Calculated properties

With HSE06 hybrid DFT, we obtain for AgZn (space group No. 141) a ΔHf of -0.06 eV per atom. When AgZn (phase not stated) is measured, the formation enthalpy is -14.2 kJ/mol (298 K).
Calculations on ScInN2 (space group Pmmn) with DFT (PBEsol) yield a bulk modulus B of 194 GPa.
With PET-OMat-S (machine-learned potential), we obtain for Ge2LaO8Ta (space group No. 119) a lowest ω_opt(Γ) (< 0 if imaginary) of 78.53 1/cm, a mean κ_lat (T = 300 K) of 3.704 W/(m·K), an in-plane (⊥ c) lattice thermal conductivity at 300 K of 3.369 W/(m·K), a phonon thermal conductivity along the c-axis at 300 K of 4.373 W/(m·K) and an average κL at 300 K (isotopically pure) of 3.712 W/(m·K).
With SevenNet-l3i5 (machine-learned potential), we obtain for B2 CoGa (space group Pm-3m) (remark: without LO-TO splitting) a top zone-centre optical mode of 239 1/cm.
Calculations on MgPdZn2 (space group P4/mmm) with vdW-DF2 yield a density of electronic states g(E) within roughly 0.2 eV on either side of the Fermi level of 0.288 states/eV per atom, an average vF of 11.03 10⁵ m/s, a directionally averaged bare plasma frequency of 8.398 eV, a bare in-plane plasma frequency ωp,ab of 8.766 eV, a c-axis unscreened plasma energy of 7.608 eV and an orientationally averaged ρλ figure of merit of 8.312 10⁻¹⁶ Ω m².
With PBEsol+D3(BJ), we obtain for wurtzite AlP (space group P63mc) (at 2 GPa) a calculated minimum direct band gap of 2.462 eV. In the lab, AlP (zincblende, F-43m) at ambient pressure shows a smallest direct gap of 3.62 eV (300 K, excitonic gap, photoluminescence).
With TPSS, we obtain for C3Cd2N6Sr (space group No. 12) (remark: doubtful) an electron band mass of 0.89 m₀.
With DFT (PBEsol), we obtain for AlB4Zn (space group No. 71) an electron-phonon resistivity at 300 K of 4.7 μΩ cm.
Calculations on AlIn5P6 (space group No. 156) with r2SCAN meta-GGA yield a theoretical density of 4.383 g cm⁻³, an average nearest-neighbor distance of 2.505 Å, an a-axis lattice constant of 4.116 Å, a lattice parameter c of 20.32 Å and a mean bond length between the P site and its 4 nearest neighbours of 2.528 Å.
With r²SCAN+D3(BJ), we obtain for ordered Hf0.5Zr0.5Se5 (space group No. 38) an atomic volume of 26.1 Å³ per atom.
Calculations on HgLi2SeSnTe3 (space group No. 8) (uniaxial strain ε = +1.6% along [010]) with DD-r²SCANH yield a calculated minimum direct band gap of 1.370 eV.
Calculations on GaHKP (space group No. 156) with HSE06 hybrid DFT yield an atomic volume of 20.2 Å³ per atom.
With r2SCAN meta-GGA, we obtain for SrCu2O3 (space group Cmmm) (at 15 GPa) an atomic volume of 11.6 Å³ per atom.
Calculations on TiIr (space group Cmmm) (+0.75% biaxial strain in the (001) plane) with HSE06 hybrid DFT yield a lowest ω_opt(Γ) (< 0 if imaginary) of 106.1 1/cm.
With revTPSS, we obtain for RuScZnZr (space group No. 216) a calculated electronic band gap of 0.00 eV.
With DFT (PBEsol), we obtain for In2Al2SbAs3 (space group P-4m2) (+1.5% uniaxial strain along [001], other dimensions held) a lowest ω_opt(Γ) (< 0 if imaginary) of 35.56 1/cm.